Relaxed structures from a DFT study of Fe on Ga's site next to O on N's site in GaN (P63mc)

They can include metastable forms and reference structures, such as a clean host or a free molecule. Learned potentials proposed many of the starting structures, and made any amorphous part.

A periodic cell (FeGa149N149O, charge +1, net moment 5 μB), relaxed in HSE06:
300
Lattice="15.9242 0 0 -7.9621 13.7908 0 0 0 15.534" pbc="T T T"
Ga 0.001 1.839 -0.001
Ga 9.554 1.843 0
Ga 12.739 1.841 -0.001
Ga -1.597 4.595 -0.001
Ga 1.586 4.584 0
Ga 4.781 4.588 -0.001
Ga 7.965 4.595 0
Ga 11.146 4.597 -0.001
Ga -0.014 7.348 0.005
Ga 3.176 7.268 0.022
Ga 6.381 7.348 0.008
Ga -3.189 7.353 -0.001
Ga 9.556 7.355 -0.001
Ga -4.777 10.115 -0.001
Ga -1.607 10.115 0
Fe 4.807 10.131 0.002
Ga 7.975 10.119 0.002
Ga 1.512 10.15 0.022
Ga -6.366 12.874 -0.002
Ga -0.007 12.88 -0.001
Ga 3.184 12.885 0.008
Ga 6.381 12.881 0.002
N 6.37 1.84 1.95
N 1.593 4.601 1.95
N 4.776 4.602 1.95
N 3.184 7.364 1.942
N -1.589 10.113 1.95
N 1.599 10.109 1.942
N 4.774 10.112 1.945
N 0.003 12.869 1.95
N 0.001 1.84 1.951
N 3.185 1.841 1.95
N 9.554 1.839 1.951
N 12.739 1.839 1.951
N -1.592 4.598 1.951
N 7.962 4.598 1.951
N 11.146 4.597 1.951
N -3.185 7.356 1.951
N 0 7.355 1.953
N 6.37 7.356 1.954
N 9.554 7.356 1.951
N -4.776 10.114 1.951
N 7.962 10.114 1.952
N -6.369 12.872 1.951
N -3.183 12.872 1.95
N 3.185 12.873 1.954
N 6.37 12.872 1.952
Ga 1.593 0.92 2.588
Ga 4.777 0.92 2.588
Ga 7.962 0.922 2.589
Ga 11.147 0.926 2.592
Ga 14.333 0.923 2.59
Ga -0.002 3.677 2.589
Ga 3.185 3.677 2.589
Ga 6.371 3.677 2.589
Ga 9.555 3.678 2.589
Ga 12.738 3.678 2.588
Ga -1.598 6.433 2.591
Ga 1.584 6.433 2.596
Ga 4.784 6.434 2.595
Ga 7.967 6.433 2.592
Ga 11.147 6.435 2.588
Ga -3.186 9.193 2.589
Ga -0.007 9.189 2.596
Ga 3.184 9.194 2.601
Ga 6.38 9.191 2.594
Ga 9.558 9.193 2.59
Ga -4.777 11.953 2.588
Ga -1.594 11.953 2.589
Ga 1.594 11.96 2.595
Ga 4.779 11.963 2.594
Ga 7.965 11.954 2.591
N 1.592 0.92 4.54
N 4.777 0.92 4.54
N 7.962 0.919 4.54
N 11.147 0.919 4.542
N 14.332 0.92 4.541
N 0 3.679 4.54
N 3.185 3.679 4.54
N 6.369 3.679 4.54
N 9.554 3.678 4.541
N 12.739 3.678 4.54
N -1.592 6.437 4.541
N 1.594 6.438 4.542
N 4.775 6.438 4.542
N 7.961 6.437 4.542
N 11.147 6.436 4.54
N -3.184 9.194 4.54
N 0.002 9.195 4.542
N 3.184 9.194 4.542
N 6.369 9.195 4.542
N 9.554 9.194 4.541
N 1.593 11.95 4.542
N -4.777 11.953 4.54
N -1.592 11.952 4.54
N 4.777 11.951 4.542
N 7.962 11.952 4.541
Ga 0.001 1.839 5.177
Ga 3.185 1.839 5.176
Ga 6.369 1.839 5.176
Ga 9.554 1.84 5.178
Ga 12.74 1.84 5.178
Ga -1.593 4.597 5.177
Ga 1.592 4.595 5.178
Ga 4.777 4.595 5.178
Ga 7.962 4.597 5.178
Ga 11.147 4.597 5.177
Ga -3.186 7.355 5.177
Ga -0.002 7.355 5.18
Ga 3.184 7.354 5.184
Ga 6.371 7.355 5.18
Ga 9.555 7.356 5.178
Ga -4.777 10.114 5.177
Ga -1.595 10.115 5.178
Ga 1.591 10.114 5.184
Ga 4.779 10.115 5.181
Ga 7.964 10.115 5.179
Ga -6.369 12.873 5.177
Ga -3.186 12.872 5.176
Ga -0.002 12.873 5.178
Ga 3.185 12.874 5.18
Ga 6.372 12.873 5.179
N 0 1.839 7.129
N 3.185 1.839 7.129
N 6.369 1.839 7.129
N 9.554 1.839 7.13
N 12.739 1.839 7.13
N -1.593 4.597 7.13
N 1.592 4.598 7.13
N 4.777 4.598 7.13
N 7.961 4.597 7.13
N 11.146 4.597 7.129
N -3.186 7.356 7.13
N 0 7.355 7.132
N 3.184 7.356 7.136
N 6.369 7.356 7.132
N 9.554 7.356 7.13
N -4.778 10.114 7.129
N -1.593 10.113 7.13
N 1.593 10.113 7.136
N 4.776 10.113 7.135
N 7.961 10.113 7.131
N -6.37 12.872 7.129
N -3.185 12.872 7.129
N 0 12.871 7.13
N 3.184 12.871 7.132
N 6.369 12.871 7.131
Ga 1.592 0.92 7.764
Ga 4.777 0.92 7.764
Ga 7.961 0.921 7.764
Ga 11.146 0.922 7.765
Ga 14.332 0.921 7.765
Ga -0.002 3.677 7.764
Ga 3.184 3.677 7.765
Ga 6.37 3.677 7.764
Ga 9.554 3.678 7.764
Ga 12.738 3.678 7.764
Ga -1.595 6.435 7.764
Ga 1.59 6.434 7.766
Ga 4.778 6.434 7.766
Ga 7.963 6.435 7.765
Ga 11.146 6.435 7.764
Ga -3.187 9.194 7.764
Ga -0.003 9.194 7.766
Ga 3.185 9.194 7.77
Ga 6.371 9.194 7.766
Ga 9.555 9.194 7.765
Ga -4.778 11.953 7.764
Ga -1.594 11.953 7.765
Ga 1.591 11.955 7.766
Ga 4.778 11.954 7.766
Ga 7.963 11.953 7.765
N 1.592 0.92 9.718
N 4.777 0.92 9.718
N 7.962 0.92 9.719
N 11.146 0.92 9.719
N 14.331 0.92 9.719
N -0.002 3.677 9.718
N 3.184 3.678 9.719
N 6.369 3.678 9.719
N 9.554 3.678 9.718
N 12.738 3.677 9.718
N -1.594 6.435 9.718
N 1.59 6.435 9.722
N 4.777 6.435 9.723
N 7.961 6.436 9.719
N 11.146 6.436 9.718
N -3.186 9.194 9.718
N -0.003 9.194 9.722
N 3.183 9.194 9.733
N 6.369 9.195 9.724
N 9.554 9.194 9.719
N -4.778 11.952 9.718
N -1.593 11.952 9.719
N 1.591 11.953 9.723
N 4.777 11.952 9.724
N 7.962 11.953 9.719
Ga 3.183 7.346 10.344
Ga 1.583 10.117 10.344
Ga 4.782 10.117 10.348
Ga 0 1.838 10.352
Ga 3.184 1.838 10.352
Ga 6.369 1.839 10.352
Ga 9.554 1.84 10.352
Ga 12.739 1.84 10.353
Ga -1.595 4.596 10.352
Ga 1.59 4.592 10.351
Ga 4.777 4.593 10.352
Ga 7.962 4.596 10.352
Ga 11.146 4.597 10.353
Ga -3.187 7.355 10.352
Ga -0.005 7.353 10.351
Ga 6.372 7.353 10.351
Ga 9.555 7.355 10.353
Ga -4.778 10.114 10.352
Ga -1.598 10.115 10.351
Ga 7.966 10.115 10.352
Ga -6.369 12.873 10.352
Ga -3.187 12.872 10.352
Ga -0.004 12.875 10.352
Ga 3.184 12.876 10.351
Ga 6.373 12.874 10.352
N 0 1.838 12.307
N 3.185 1.839 12.307
N 6.369 1.839 12.307
N 9.554 1.839 12.307
N 12.739 1.838 12.307
N -1.594 4.596 12.306
N 1.591 4.596 12.307
N 4.776 4.598 12.308
N 7.961 4.597 12.307
N 11.146 4.597 12.307
N -3.187 7.355 12.306
N -0.003 7.354 12.307
N 3.182 7.351 12.319
N 6.369 7.355 12.308
N 9.553 7.356 12.307
N -4.779 10.114 12.307
N -1.595 10.114 12.307
N 1.587 10.114 12.319
N 4.772 10.111 12.329
N 7.961 10.115 12.308
N -6.37 12.872 12.307
N -3.185 12.872 12.307
N -0.001 12.871 12.308
N 3.184 12.872 12.309
N 6.37 12.871 12.308
Ga 3.175 9.189 12.843
Ga 1.592 0.92 12.942
Ga 4.777 0.92 12.941
Ga 7.961 0.923 12.94
Ga 11.146 0.925 12.942
Ga 14.332 0.922 12.941
Ga -0.004 3.675 12.94
Ga 3.184 3.675 12.941
Ga 6.371 3.676 12.94
Ga 9.555 3.678 12.941
Ga 12.737 3.678 12.941
Ga -1.6 6.432 12.941
Ga 1.58 6.427 12.935
Ga 4.785 6.43 12.936
Ga 7.966 6.433 12.942
Ga 11.145 6.435 12.941
Ga -3.19 9.193 12.94
Ga -0.015 9.188 12.935
Ga 6.382 9.189 12.937
Ga 9.556 9.193 12.941
Ga -4.777 11.953 12.942
Ga -1.596 11.954 12.941
Ga 1.59 11.963 12.936
Ga 4.778 11.966 12.937
Ga 7.965 11.954 12.942
N 1.593 0.921 14.896
N 4.778 0.92 14.895
N 7.964 0.919 14.895
N 11.145 0.921 14.896
N 14.331 0.921 14.896
N -0.003 3.679 14.894
N 3.184 3.682 14.896
N 6.37 3.68 14.895
N 9.554 3.678 14.895
N 12.738 3.677 14.895
N -1.595 6.435 14.895
N 1.586 6.441 14.893
N 4.775 6.45 14.894
N 7.962 6.434 14.896
N 11.145 6.435 14.895
N -3.186 9.192 14.894
N 0 9.187 14.893
O 3.141 9.169 14.879
N 6.373 9.188 14.896
N 9.555 9.194 14.896
N 1.603 11.944 14.894
N -4.776 11.952 14.896
N -1.589 11.95 14.896
N 4.774 11.958 14.896
N 7.962 11.953 14.896
Ga 3.185 1.838 15.532
Ga 6.369 1.839 15.532
Ga -3.186 12.873 15.532

A periodic cell (FeGa149N149O, net moment 4 μB), relaxed in HSE06:
300
Lattice="15.9242 0 0 -7.9621 13.7908 0 0 0 15.534" pbc="T T T"
Ga 0.002 1.842 0
Ga 3.184 1.838 -0.001
Ga 6.368 1.838 -0.001
Ga 9.551 1.846 0.002
Ga -1.595 4.596 -0.001
Ga 1.588 4.589 0.001
Ga 4.779 4.595 -0.001
Ga 7.966 4.592 0.002
Ga 11.146 4.597 -0.001
Ga 3.176 7.295 0.015
Ga 6.389 7.35 0.004
Ga -3.187 7.354 -0.001
Ga -0.008 7.351 0.003
Ga -4.774 10.114 0
Ga -1.602 10.115 0.001
Ga 1.536 10.137 0.015
Ga -3.187 12.873 -0.001
Ga -0.001 12.875 -0.001
Ga 3.189 12.892 0.004
N 3.182 7.363 1.942
N 1.597 10.107 1.942
N 0.001 1.842 1.953
N 3.185 1.841 1.952
N 6.369 1.839 1.952
N 9.553 1.84 1.955
N 12.739 1.84 1.951
N -1.592 4.598 1.952
N 1.593 4.6 1.953
N 4.776 4.601 1.951
N 7.962 4.596 1.955
N 11.147 4.597 1.952
N -3.184 7.356 1.952
N -0.001 7.355 1.953
N 6.373 7.353 1.957
N 9.555 7.355 1.951
N -4.774 10.114 1.953
N -1.59 10.113 1.953
N 4.772 10.11 2.015
N 7.966 10.112 1.952
N -6.369 12.872 1.951
N -3.184 12.872 1.952
N 0.002 12.869 1.951
N 3.184 12.876 1.957
N 6.37 12.876 1.952
Ga 1.592 0.919 2.587
Ga 4.777 0.92 2.588
Ga 7.963 0.92 2.588
Ga 11.148 0.92 2.59
Ga 14.331 0.918 2.587
Ga -0.001 3.678 2.589
Ga 3.185 3.678 2.588
Ga 6.37 3.679 2.588
Ga 9.555 3.678 2.59
Ga 12.739 3.677 2.587
Ga -1.595 6.435 2.59
Ga 1.59 6.438 2.592
Ga 4.783 6.441 2.589
Ga 7.963 6.437 2.59
Ga 11.146 6.436 2.587
Ga -3.185 9.194 2.589
Ga 0 9.192 2.592
Ga 3.206 9.206 2.595
Ga 6.359 9.204 2.588
Ga 9.553 9.195 2.587
Ga 4.78 11.938 2.588
Ga -4.778 11.953 2.587
Ga -1.592 11.953 2.588
Ga 1.6 11.955 2.589
Ga 7.958 11.95 2.584
N 1.593 0.92 4.54
N 4.777 0.92 4.541
N 7.961 0.919 4.541
N 11.146 0.922 4.543
N 14.332 0.922 4.541
N 0 3.679 4.542
N 3.185 3.678 4.541
N 6.369 3.678 4.541
N 9.554 3.678 4.543
N 12.739 3.679 4.541
N -1.592 6.437 4.542
N 1.593 6.436 4.542
N 4.774 6.438 4.542
N 7.963 6.434 4.544
N 11.148 6.436 4.541
N -3.184 9.194 4.542
N 0 9.195 4.542
N 9.557 9.194 4.542
N 1.592 11.949 4.542
N -4.777 11.953 4.54
N -1.593 11.952 4.541
N 7.962 11.953 4.541
N 3.175 9.189 4.555
N 6.376 9.19 4.552
N 4.777 11.96 4.552
Ga 0 1.839 5.176
Ga 3.184 1.839 5.176
Ga 6.369 1.839 5.176
Ga 9.554 1.84 5.177
Ga 12.74 1.839 5.176
Ga -1.593 4.597 5.177
Ga 1.592 4.597 5.177
Ga 4.777 4.598 5.176
Ga 7.962 4.597 5.177
Ga 11.147 4.598 5.177
Ga -3.186 7.355 5.177
Ga 0 7.356 5.178
Ga 3.184 7.356 5.184
Ga 6.371 7.357 5.178
Ga 9.555 7.356 5.176
Ga -4.778 10.114 5.176
Ga -1.593 10.114 5.177
Ga 1.592 10.112 5.184
Ga 4.778 10.114 5.167
Ga 7.962 10.113 5.177
Ga -6.371 12.871 5.174
Ga -3.186 12.872 5.176
Ga 0 12.871 5.176
Ga 3.187 12.873 5.178
Ga 6.369 12.873 5.177
N 0 1.84 7.129
N 3.185 1.839 7.13
N 6.369 1.839 7.13
N 9.553 1.84 7.13
N 12.739 1.84 7.129
N -1.593 4.598 7.13
N 1.592 4.598 7.131
N 4.777 4.597 7.13
N 7.961 4.596 7.13
N 11.147 4.598 7.13
N -3.185 7.355 7.13
N 0 7.356 7.132
N 3.184 7.354 7.138
N 6.369 7.354 7.134
N 9.555 7.355 7.129
N -4.777 10.114 7.129
N -1.593 10.114 7.131
N 1.591 10.114 7.138
N 4.776 10.113 7.13
N 7.963 10.114 7.132
N -6.369 12.873 7.128
N -3.185 12.872 7.13
N -0.001 12.872 7.13
N 3.183 12.872 7.133
N 6.37 12.873 7.132
Ga 1.592 0.919 7.764
Ga 4.777 0.92 7.765
Ga 7.961 0.92 7.765
Ga 11.147 0.921 7.764
Ga 14.331 0.92 7.764
Ga -0.001 3.677 7.765
Ga 3.185 3.677 7.765
Ga 6.37 3.678 7.765
Ga 9.554 3.678 7.765
Ga 12.739 3.678 7.765
Ga -1.594 6.435 7.765
Ga 1.591 6.435 7.767
Ga 4.778 6.434 7.766
Ga 7.963 6.435 7.764
Ga 11.146 6.436 7.765
Ga -3.186 9.194 7.765
Ga -0.002 9.194 7.767
Ga 3.187 9.196 7.767
Ga 6.369 9.195 7.763
Ga 9.555 9.194 7.764
Ga -4.778 11.953 7.764
Ga -1.593 11.953 7.765
Ga 1.591 11.954 7.766
Ga 4.778 11.951 7.763
Ga 7.963 11.953 7.763
N 1.592 0.92 9.718
N 4.777 0.92 9.719
N 7.961 0.92 9.718
N 11.146 0.922 9.716
N 14.331 0.922 9.716
N -0.001 3.678 9.718
N 3.184 3.677 9.719
N 6.369 3.677 9.718
N 9.554 3.678 9.718
N 12.739 3.678 9.719
N -1.593 6.436 9.719
N 1.591 6.435 9.722
N 4.776 6.434 9.72
N 7.964 6.435 9.716
N 11.147 6.436 9.719
N -3.185 9.194 9.718
N -0.002 9.194 9.722
N 3.185 9.194 9.729
N 6.368 9.195 9.72
N 9.556 9.193 9.717
N -4.778 11.953 9.718
N -1.594 11.953 9.719
N 1.589 11.953 9.72
N 4.777 11.951 9.72
N 7.963 11.953 9.715
Ga 3.185 7.35 10.348
Ga 6.372 7.353 10.349
Ga 1.587 10.117 10.347
Ga 3.184 12.875 10.349
Ga -0.001 1.838 10.354
Ga 3.184 1.838 10.354
Ga 6.369 1.839 10.354
Ga 9.554 1.84 10.353
Ga 12.739 1.839 10.355
Ga -1.594 4.596 10.354
Ga 1.591 4.594 10.353
Ga 4.777 4.595 10.354
Ga 7.962 4.597 10.353
Ga 11.146 4.597 10.354
Ga -3.187 7.355 10.354
Ga -0.003 7.354 10.354
Ga 9.554 7.356 10.355
Ga -4.779 10.114 10.354
Ga -1.596 10.115 10.353
Ga 4.782 10.117 10.359
Ga 7.965 10.115 10.35
Ga -6.371 12.872 10.355
Ga -3.187 12.872 10.354
Ga -0.003 12.874 10.354
Ga 6.372 12.874 10.35
N 0.001 1.84 12.306
N 3.184 1.839 12.308
N 6.368 1.839 12.308
N 9.552 1.841 12.305
N 12.739 1.839 12.307
N -1.593 4.597 12.307
N 1.592 4.596 12.308
N 4.776 4.596 12.309
N 7.962 4.595 12.306
N 11.146 4.597 12.307
N 6.371 7.346 12.297
N -3.186 7.356 12.307
N -0.002 7.355 12.309
N 3.183 7.351 12.314
N 9.554 7.355 12.307
N -4.776 10.114 12.306
N -1.594 10.114 12.308
N 1.588 10.115 12.314
N 4.775 10.113 12.331
N 7.967 10.116 12.298
N -6.369 12.872 12.307
N -3.185 12.872 12.308
N -0.002 12.872 12.309
N 3.177 12.878 12.296
N 6.374 12.875 12.298
Ga 1.591 0.919 12.944
Ga 4.776 0.919 12.943
Ga 7.962 0.922 12.942
Ga 11.145 0.923 12.945
Ga 14.333 0.92 12.945
Ga -0.002 3.676 12.943
Ga 3.184 3.676 12.944
Ga 6.371 3.677 12.943
Ga 9.554 3.678 12.943
Ga 12.738 3.677 12.944
Ga -1.597 6.434 12.943
Ga 1.585 6.43 12.94
Ga 4.786 6.433 12.938
Ga 7.964 6.433 12.945
Ga 11.145 6.436 12.944
Ga -3.188 9.194 12.943
Ga -0.009 9.192 12.94
Ga 3.177 9.19 12.875
Ga 6.389 9.181 12.949
Ga 9.554 9.195 12.945
Ga -4.779 11.952 12.944
Ga -1.595 11.953 12.944
Ga 1.594 11.962 12.938
Ga 4.775 11.976 12.948
Ga 7.96 11.951 12.944
O 3.059 9.122 14.845
N 1.593 0.921 14.897
N 4.777 0.92 14.896
N 7.961 0.919 14.897
N 11.134 0.939 14.896
N 14.339 0.937 14.896
N 0 3.682 14.896
N 3.185 3.68 14.897
N 6.368 3.678 14.897
N 9.554 3.678 14.896
N 12.739 3.681 14.896
N -1.594 6.436 14.897
N 1.585 6.433 14.895
N 4.774 6.447 14.894
N 7.972 6.416 14.896
N 11.149 6.435 14.896
N 6.447 9.132 14.868
N -3.182 9.193 14.896
N -0.006 9.19 14.895
N 9.573 9.193 14.896
N 1.6 11.944 14.894
N -4.776 11.953 14.897
N -1.591 11.952 14.897
N 7.959 11.951 14.896
N 4.762 12.051 14.867
Ga 12.738 1.84 15.531
Ga 9.555 7.355 15.531
Ga 7.969 10.104 15.53
Fe 4.879 10.173 15.486
Ga -6.374 12.87 15.532
Ga 6.364 12.883 15.53

A periodic cell (FeGa149N149O, charge +1, net moment 5 μB), relaxed in DD-r2SCAN (18.4% exact exchange):
300
Lattice="15.8551 0 0 -7.9275 13.7309 0 0 0 15.4707" pbc="T T T"
Ga 0.001 1.831 0
Ga 3.172 1.83 -0.001
Ga 6.341 1.831 -0.001
Ga 9.512 1.835 0.001
Ga 12.684 1.833 0
Ga -1.59 4.575 0
Ga 1.579 4.564 0
Ga 4.76 4.568 0
Ga 7.93 4.575 0.001
Ga 11.098 4.577 -0.001
Ga 3.162 7.237 0.022
Ga -3.176 7.321 0
Ga -0.014 7.316 0.006
Ga 6.354 7.316 0.009
Ga 9.515 7.322 0
Ga -4.756 10.071 0
Ga -1.6 10.071 0
Ga 1.506 10.105 0.022
Fe 4.783 10.085 0.001
Ga 7.941 10.074 0.003
Ga -6.339 12.818 -0.001
Ga -3.172 12.817 -0.001
Ga -0.006 12.823 0
Ga 3.17 12.83 0.009
Ga 6.353 12.826 0.003
N 0.001 1.832 1.943
N 3.171 1.833 1.942
N 6.342 1.831 1.942
N 9.513 1.831 1.944
N 12.684 1.83 1.944
N -1.586 4.577 1.943
N 1.586 4.581 1.942
N 4.755 4.582 1.942
N 7.927 4.577 1.944
N 11.098 4.577 1.943
N -3.171 7.324 1.943
N 0 7.323 1.945
N 3.17 7.332 1.934
N 6.342 7.324 1.947
N 9.512 7.324 1.944
N -4.756 10.07 1.943
N -1.582 10.069 1.942
N 1.592 10.065 1.934
N 4.753 10.068 1.94
N 7.927 10.07 1.944
N -6.342 12.816 1.943
N -3.17 12.816 1.942
N 0.003 12.813 1.942
N 3.171 12.816 1.947
N 6.342 12.816 1.944
Ga 1.586 0.916 2.578
Ga 4.756 0.916 2.578
Ga 7.927 0.917 2.579
Ga 11.098 0.921 2.582
Ga 14.27 0.919 2.58
Ga -0.002 3.661 2.58
Ga 3.171 3.661 2.579
Ga 6.343 3.661 2.579
Ga 9.513 3.662 2.579
Ga 12.683 3.662 2.579
Ga -1.591 6.405 2.581
Ga 1.578 6.405 2.586
Ga 4.763 6.406 2.586
Ga 7.932 6.405 2.582
Ga 11.098 6.407 2.579
Ga -0.007 9.149 2.586
Ga -3.173 9.153 2.58
Ga 3.17 9.154 2.592
Ga 6.352 9.151 2.585
Ga 9.516 9.153 2.58
Ga -4.756 11.901 2.578
Ga -1.587 11.901 2.579
Ga 1.587 11.907 2.586
Ga 4.758 11.911 2.585
Ga 7.93 11.902 2.581
N 1.585 0.916 4.522
N 4.756 0.916 4.521
N 7.927 0.915 4.522
N 11.098 0.915 4.524
N 14.269 0.915 4.523
N 0 3.663 4.522
N 3.171 3.663 4.522
N 6.341 3.663 4.522
N 9.512 3.662 4.522
N 12.684 3.662 4.522
N -1.585 6.408 4.523
N 1.587 6.41 4.524
N 4.754 6.41 4.524
N 7.926 6.408 4.524
N 11.098 6.408 4.522
N -3.17 9.154 4.522
N 0.002 9.155 4.524
N 3.17 9.154 4.525
N 6.341 9.155 4.525
N 9.512 9.154 4.523
N -4.756 11.9 4.522
N -1.585 11.9 4.522
N 1.586 11.897 4.524
N 4.756 11.899 4.525
N 7.927 11.9 4.523
Ga 0 1.831 5.157
Ga 3.171 1.83 5.156
Ga 6.341 1.831 5.156
Ga 9.512 1.832 5.157
Ga 12.684 1.832 5.157
Ga -1.587 4.576 5.157
Ga 1.585 4.575 5.158
Ga 4.756 4.575 5.158
Ga 7.927 4.576 5.157
Ga 11.098 4.577 5.157
Ga -3.172 7.323 5.157
Ga -0.002 7.322 5.16
Ga 3.171 7.322 5.165
Ga 6.343 7.323 5.16
Ga 9.514 7.323 5.157
Ga -4.757 10.07 5.157
Ga -1.588 10.071 5.158
Ga 1.584 10.07 5.165
Ga 4.758 10.071 5.162
Ga 7.93 10.071 5.159
Ga -6.341 12.817 5.156
Ga -3.172 12.816 5.156
Ga -0.002 12.817 5.158
Ga 3.171 12.817 5.16
Ga 6.344 12.817 5.159
N 0 1.831 7.101
N 3.171 1.831 7.1
N 6.341 1.831 7.1
N 9.512 1.831 7.101
N 12.683 1.831 7.101
N -1.586 4.577 7.101
N 1.585 4.578 7.102
N 4.756 4.578 7.102
N 7.927 4.577 7.101
N 11.098 4.577 7.101
N -3.172 7.323 7.101
N 0 7.323 7.103
N 3.17 7.324 7.108
N 6.341 7.324 7.104
N 9.512 7.323 7.101
N -4.757 10.07 7.101
N -1.586 10.069 7.102
N 1.586 10.069 7.108
N 4.755 10.069 7.107
N 7.926 10.069 7.103
N -6.343 12.816 7.101
N -3.171 12.816 7.1
N 0 12.815 7.102
N 3.171 12.815 7.104
N 6.341 12.815 7.103
Ga 1.585 0.916 7.734
Ga 4.756 0.915 7.733
Ga 7.927 0.917 7.734
Ga 11.098 0.917 7.734
Ga 14.269 0.917 7.734
Ga -0.002 3.661 7.734
Ga 3.17 3.66 7.734
Ga 6.342 3.661 7.734
Ga 9.513 3.662 7.734
Ga 12.683 3.662 7.734
Ga -1.588 6.407 7.734
Ga 1.583 6.406 7.735
Ga 4.757 6.406 7.736
Ga 7.929 6.407 7.734
Ga 11.098 6.407 7.734
Ga -3.173 9.154 7.734
Ga -0.003 9.153 7.735
Ga 3.171 9.154 7.74
Ga 6.343 9.154 7.736
Ga 9.513 9.154 7.734
Ga -4.757 11.901 7.734
Ga -1.587 11.901 7.734
Ga 1.584 11.902 7.736
Ga 4.757 11.902 7.736
Ga 7.928 11.901 7.734
N 1.585 0.916 9.679
N 4.756 0.916 9.679
N 7.927 0.916 9.679
N 11.098 0.915 9.68
N 14.268 0.915 9.679
N -0.002 3.661 9.679
N 3.17 3.661 9.68
N 6.341 3.662 9.679
N 9.512 3.662 9.679
N 12.683 3.661 9.679
N -1.587 6.407 9.679
N 1.583 6.406 9.683
N 4.756 6.407 9.684
N 7.927 6.408 9.68
N 11.097 6.407 9.679
N -3.173 9.154 9.679
N -0.003 9.153 9.683
N 3.169 9.153 9.695
N 6.341 9.155 9.686
N 9.512 9.154 9.679
N -4.757 11.9 9.679
N -1.586 11.9 9.68
N 1.584 11.901 9.684
N 4.756 11.899 9.686
N 7.927 11.9 9.68
Ga 0 1.83 10.311
Ga 3.17 1.829 10.311
Ga 6.341 1.831 10.311
Ga 9.512 1.832 10.311
Ga 12.684 1.832 10.311
Ga -1.588 4.576 10.311
Ga 1.583 4.572 10.31
Ga 4.757 4.572 10.311
Ga 7.928 4.576 10.311
Ga 11.097 4.577 10.311
Ga -3.174 7.323 10.311
Ga -0.005 7.32 10.309
Ga 3.169 7.314 10.303
Ga 6.344 7.321 10.31
Ga 9.513 7.323 10.311
Ga -4.758 10.07 10.311
Ga -1.592 10.071 10.31
Ga 1.576 10.073 10.303
Ga 4.761 10.072 10.308
Ga 7.931 10.071 10.31
Ga -6.341 12.816 10.311
Ga -3.173 12.816 10.311
Ga -0.004 12.819 10.311
Ga 3.17 12.819 10.31
Ga 6.345 12.818 10.31
N 0 1.83 12.257
N 3.171 1.831 12.257
N 6.341 1.831 12.257
N 9.512 1.831 12.257
N 12.683 1.83 12.258
N -1.587 4.576 12.257
N 1.584 4.575 12.258
N 4.755 4.577 12.259
N 7.926 4.577 12.257
N 11.097 4.577 12.257
N -3.173 7.323 12.257
N -0.003 7.322 12.258
N 3.168 7.319 12.27
N 6.341 7.322 12.259
N 9.511 7.324 12.258
N -4.758 10.07 12.257
N -1.588 10.07 12.258
N 1.58 10.069 12.27
N 4.751 10.067 12.281
N 7.927 10.071 12.258
N -6.342 12.816 12.257
N -3.171 12.816 12.257
N -0.001 12.815 12.259
N 3.169 12.816 12.259
N 6.343 12.815 12.258
Ga 3.16 9.148 12.794
Ga 1.585 0.916 12.89
Ga 4.756 0.915 12.89
Ga 7.926 0.918 12.888
Ga 11.097 0.921 12.89
Ga 14.269 0.918 12.89
Ga -0.004 3.659 12.888
Ga 3.17 3.659 12.889
Ga 6.344 3.66 12.888
Ga 9.513 3.662 12.889
Ga 12.682 3.661 12.89
Ga -1.593 6.404 12.889
Ga 1.572 6.399 12.884
Ga 4.764 6.401 12.884
Ga 7.931 6.405 12.89
Ga 11.097 6.407 12.889
Ga -0.015 9.148 12.884
Ga 6.355 9.148 12.884
Ga -3.176 9.153 12.888
Ga 9.515 9.153 12.89
Ga -4.757 11.901 12.89
Ga -1.589 11.901 12.889
Ga 1.583 11.911 12.884
Ga 4.757 11.915 12.884
Ga 7.93 11.902 12.89
N 1.586 0.917 14.835
N 4.757 0.916 14.835
N 7.929 0.915 14.835
N 11.096 0.917 14.836
N 14.269 0.917 14.835
N -0.003 3.663 14.834
N 3.171 3.666 14.836
N 6.342 3.664 14.835
N 9.512 3.662 14.835
N 12.682 3.661 14.835
N -1.588 6.407 14.835
N 1.579 6.413 14.832
N 4.754 6.422 14.834
N 7.927 6.406 14.836
N 11.097 6.407 14.835
N 0 9.146 14.832
O 3.124 9.127 14.817
N 6.348 9.146 14.834
N -3.172 9.152 14.834
N 9.514 9.153 14.835
N -4.755 11.9 14.835
N -1.582 11.898 14.836
N 1.596 11.892 14.834
N 4.752 11.909 14.834
N 7.927 11.9 14.836
